{"formula": "Y2PCl3", "sg": "P4/mmm", "case": "-0.75% biaxial strain in the (100) plane", "xc": "PBEsol", "remark": "doubtful", "DOS within ~0.2 eV of E_F [states/eV per atom]": 0.234}
{"formula": "hexagonal AlPtY", "sg": "P6̄2m, no. 189", "case": "cell parameters taken from YPtIn", "xc": "WC", "DOS within ~0.2 eV of E_F [states/eV per atom]": 0.714}
{"formula": "orthorhombic InAuNiZr₂", "sg": "Cmmm, no. 65", "case": "sheared by +1.2% between the [001] and [010] axes", "xc": "PBEsol", "DOS within ~0.2 eV of E_F [states/eV per atom]": 0.581, "strain energy [meV/atom]": 0.608, "shear stress τ [GPa]": 0.884}
{"formula": "cubic VSc₃KP₄", "sg": "P4̄3m, no. 215", "case": "(001)-plane biaxial strain: +2.4%", "xc": "r2SCAN", "DOS within ~0.2 eV of E_F [states/eV per atom]": 0.823}
{"formula": "orthorhombic AlW", "sg": "Cmmm, no. 65", "xc": "r2SCAN", "DOS within ~0.2 eV of E_F [states/eV per atom]": 0.414, "avg. Fermi velocity v_F [10⁵ m/s]": 7.365, "isotropic shear modulus μ (Hill approximation) [GPa]": 90.04, "Young's modulus E in the Hill approximation [GPa]": 236.5, "ν_H": 0.314, "longitudinal acoustic velocity (polycrystalline average) [km s⁻¹]": 5.363}
{"formula": "orthorhombic AlNiAgPt", "sg": "Pmmm, no. 47", "xc": "LDA", "DOS within ~0.2 eV of E_F [states/eV per atom]": 0.265, "avg. Fermi velocity v_F [10⁵ m/s]": 3.993}
{"formula": "Pb4C3Ge", "sg": "P3m1", "xc": "rev-vdW-DF2", "DOS within ~0.2 eV of E_F [states/eV per atom]": 0.303}
{"formula": "Sr2MgIrO6", "sg": "Fm-3m", "case": "-3.6% biaxial strain in the (001) plane", "xc": "PBE", "remark": "not the ground state", "DOS within ~0.2 eV of E_F [states/eV per atom]": 0.512, "spin polarisation near the Fermi level [%]": -0.32, "largest on-site spin moment [Bohr magnetons]": 0.627, "⟨σ_∥⟩ (tension positive) [GPa]": -11.13}
{"formula": "beta-tin", "sg": "I4₁/amd, no. 141", "case": "uniaxially strained by -2.4% along [110], zero transverse strain", "xc": "MS2", "DOS within ~0.2 eV of E_F [states/eV per atom]": 0.477, "avg. Fermi velocity v_F [10⁵ m/s]": 12.72}
{"formula": "tetragonal SnTaSr₂O₆", "sg": "P4/mmm, no. 123", "xc": "r2SCAN", "remark": "doubtful", "DOS within ~0.2 eV of E_F [states/eV per atom]": 0.175}
{"formula": "trigonal ordered Si₀.₅Ge₀.₂₅Sn₀.₂₅", "sg": "P3m1, no. 156", "xc": "PBEsol", "DOS within ~0.2 eV of E_F [states/eV per atom]": 0.207}
{"formula": "trigonal SnGe₂", "sg": "P3̄m1, no. 164", "xc": "LAK", "remark": "doubtful", "DOS within ~0.2 eV of E_F [states/eV per atom]": 0.031}
{"formula": "tetragonal NiCoFe₂", "sg": "P4/mmm, no. 123", "case": "under biaxial strain of +1% in the (100) plane, other dimensions fixed", "xc": "TPSS", "DOS within ~0.2 eV of E_F [states/eV per atom]": 1.153, "avg. Fermi velocity v_F [10⁵ m/s]": 2.452, "spin polarisation near the Fermi level [%]": -74.65, "largest on-site spin moment [Bohr magnetons]": 2.744}
{"formula": "orthorhombic Ni₃FeB₂", "sg": "Fmm2, no. 42", "xc": "AM05", "remark": "not the ground state", "DOS within ~0.2 eV of E_F [states/eV per atom]": 0.795, "spin polarisation near the Fermi level [%]": -26.68, "largest on-site spin moment [Bohr magnetons]": 1.658}
{"formula": "tetragonal NbLi₄O₄", "sg": "I4/m, no. 87", "case": "uniaxially strained by +3% along [100], zero transverse strain", "xc": "PBEsol", "remark": "doubtful", "DOS within ~0.2 eV of E_F [states/eV per atom]": 0.029}
{"formula": "trigonal Ga₃N₂Sb", "sg": "P3m1, no. 156", "case": "under biaxial strain of +2.25% in the (0001) plane, other dimensions fixed", "xc": "rev-vdW-DF2", "remark": "doubtful: the k-mesh, or the interpolation on it, may be too coarse", "DOS within ~0.2 eV of E_F [states/eV per atom]": 0.191}
{"formula": "trigonal Cd₂SnSeTe₂", "sg": "P3m1, no. 156", "case": "cell parameters taken from SnGe₂SeTe₂", "xc": "r2SCAN+rVV10", "DOS within ~0.2 eV of E_F [states/eV per atom]": 0.113}
{"formula": "monoclinic Mo₃TiN₄", "sg": "P2/m, no. 10", "case": "cell parameters taken from HfMo₃N₄", "xc": "RPBE", "DOS within ~0.2 eV of E_F [states/eV per atom]": 0.487}
{"formula": "rhombohedral GaBAsSb", "sg": "R3m, no. 160", "xc": "PBE", "DOS within ~0.2 eV of E_F [states/eV per atom]": 0.380, "avg. Fermi velocity v_F [10⁵ m/s]": 8.393}
{"formula": "trigonal In₃NPAs", "sg": "P3m1, no. 156", "xc": "PBEsol", "DOS within ~0.2 eV of E_F [states/eV per atom]": 0.119}
{"formula": "VNBr", "sg": "Cmmm", "xc": "PBE", "DOS within ~0.2 eV of E_F [states/eV per atom]": 0.418, "spin polarisation near the Fermi level [%]": 66.49, "largest on-site spin moment [Bohr magnetons]": 1.024}
{"formula": "V2MoRu", "sg": "Fm-3m", "case": "at 1.5 GPa", "xc": "LDA (VWN)+SOC", "DOS within ~0.2 eV of E_F [states/eV per atom]": 0.553}
{"formula": "γ-CuTi", "sg": "P4/nmm, no. 129", "case": "P = 10 GPa", "xc": "PBEsol", "DOS within ~0.2 eV of E_F [states/eV per atom]": 0.563, "avg. Fermi velocity v_F [10⁵ m/s]": 4.062, "melting point [K]": 1362, "measured": "CuTi (P4/nmm) at ambient pressure: melting point = 982 °C"}
{"formula": "ZrTiN2", "sg": "R-3m", "case": "+1.5% biaxial strain in the (0001) plane", "xc": "PBEsol", "DOS within ~0.2 eV of E_F [states/eV per atom]": 0.363, "strain energy [meV/atom]": 6.753, "⟨σ_∥⟩ (tension positive) [GPa]": 6.830}